diamond (C); r2SCAN meta-GGA; rms vibrational amplitude of carbon along a single axis at T = 0 K: 0.040 angstrom
cubic Al₄Mn₃YO₁₂ (Im3̄); r2SCAN+U; rms vibrational amplitude of yttrium along a single axis at T = 0 K: 0.037 angstrom; rms vibrational amplitude of manganese along a single axis at T = 0 K: 0.039 angstrom; rms vibrational amplitude of aluminum along a single axis at T = 0 K: 0.041 angstrom; rms vibrational amplitude of oxygen along a single axis at T = 0 K: 0.050 angstrom
orthorhombic ScMgYS₄ (Imma); r2SCAN meta-GGA; rms vibrational amplitude of yttrium along a single axis at T = 0 K: 0.041 angstrom; rms vibrational amplitude of magnesium along a single axis at T = 0 K: 0.059 angstrom; rms vibrational amplitude of scandium along a single axis at T = 0 K: 0.048 angstrom; rms vibrational amplitude of sulfur along a single axis at T = 0 K: 0.052 angstrom
Ag2SiSe3 (P21/c); r2SCAN meta-GGA; rms vibrational amplitude of silver along a single axis at T = 0 K: 0.056 angstrom; rms vibrational amplitude of silicon along a single axis at T = 0 K: 0.051 angstrom; rms vibrational amplitude of selenium along a single axis at T = 0 K: 0.047 angstrom
rhombohedral AlZnPS (R3m); r2SCAN meta-GGA; rms vibrational amplitude of zinc along a single axis at T = 0 K: 0.047 angstrom; rms vibrational amplitude of aluminum along a single axis at T = 0 K: 0.051 angstrom; rms vibrational amplitude of phosphorus along a single axis at T = 0 K: 0.048 angstrom; rms vibrational amplitude of sulfur along a single axis at T = 0 K: 0.049 angstrom
cubic Al₆Cd₄O₁₂Te (I4̄3m); r2SCAN meta-GGA; rms vibrational amplitude of cadmium along a single axis at T = 0 K: 0.041 angstrom; rms vibrational amplitude of aluminum along a single axis at T = 0 K: 0.044 angstrom; rms vibrational amplitude of oxygen along a single axis at T = 0 K: 0.058 angstrom; rms vibrational amplitude of tellurium along a single axis at T = 0 K: 0.039 angstrom
cubic RhTiAs (F4̄3m); r2SCAN meta-GGA; rms vibrational amplitude of titanium along a single axis at T = 0 K: 0.040 angstrom; rms vibrational amplitude of rhodium along a single axis at T = 0 K: 0.033 angstrom; rms vibrational amplitude of arsenic along a single axis at T = 0 K: 0.037 angstrom
TiFeRuGe (F-43m); r2SCAN meta-GGA; rms vibrational amplitude of titanium along a single axis at T = 0 K: 0.038 angstrom; rms vibrational amplitude of iron along a single axis at T = 0 K: 0.037 angstrom; rms vibrational amplitude of ruthenium along a single axis at T = 0 K: 0.030 angstrom; rms vibrational amplitude of germanium along a single axis at T = 0 K: 0.036 angstrom
K3U2ZrO9 (P3m1); r2SCAN+U; rms vibrational amplitude of potassium along a single axis at T = 0 K: 0.059 angstrom; rms vibrational amplitude of uranium along a single axis at T = 0 K: 0.024 angstrom; rms vibrational amplitude of zirconium along a single axis at T = 0 K: 0.032 angstrom; rms vibrational amplitude of oxygen along a single axis at T = 0 K: 0.066 angstrom
TeO3 (R-3c); r2SCAN meta-GGA; rms vibrational amplitude of tellurium along a single axis at T = 0 K: 0.026 angstrom; rms vibrational amplitude of oxygen along a single axis at T = 0 K: 0.053 angstrom
tetragonal Ga₂ZnS₄ (P4̄2m); r2SCAN meta-GGA; rms vibrational amplitude of zinc along a single axis at T = 0 K: 0.047 angstrom; rms vibrational amplitude of gallium along a single axis at T = 0 K: 0.043 angstrom; rms vibrational amplitude of sulfur along a single axis at T = 0 K: 0.051 angstrom
NaHg2O2I (P6222); r2SCAN meta-GGA; rms vibrational amplitude of sodium along a single axis at T = 0 K: 0.074 angstrom; rms vibrational amplitude of mercury along a single axis at T = 0 K: 0.039 angstrom; rms vibrational amplitude of oxygen along a single axis at T = 0 K: 0.063 angstrom; rms vibrational amplitude of iodine along a single axis at T = 0 K: 0.048 angstrom
hexagonal CdK₆O₄ (P6₃mc); r2SCAN meta-GGA; rms vibrational amplitude of potassium along a single axis at T = 0 K: 0.062 angstrom; rms vibrational amplitude of cadmium along a single axis at T = 0 K: 0.040 angstrom; rms vibrational amplitude of oxygen along a single axis at T = 0 K: 0.070 angstrom
BCl3 (P63/m); r2SCAN+rVV10; rms vibrational amplitude of boron along a single axis at T = 0 K: 0.072 angstrom; rms vibrational amplitude of chlorine along a single axis at T = 0 K: 0.077 angstrom
B2 RhFe; r2SCAN meta-GGA; rms vibrational amplitude of iron along a single axis at T = 0 K: 0.040 angstrom; rms vibrational amplitude of rhodium along a single axis at T = 0 K: 0.034 angstrom
trigonal Y₂O₂Se (P3̄m1); r2SCAN meta-GGA; rms vibrational amplitude of yttrium along a single axis at T = 0 K: 0.035 angstrom; rms vibrational amplitude of oxygen along a single axis at T = 0 K: 0.054 angstrom; rms vibrational amplitude of selenium along a single axis at T = 0 K: 0.039 angstrom